{"formula": "reduced-density amorphous InGaZnO₄ (ρ = 5.53 g cm⁻³)", "case": "O atom (bonded to 2 In and 2 Zn at 1.97 to 2.18 Å), defect-free, quenched sample 2", "xc": "LAK on r²SCAN geometries", "remark": "such values missed their lab check; a learned potential made the glass; the sign means little, as η is near 1", "quadrupole coupling C_Q of ¹⁷O [MHz]": 2.64}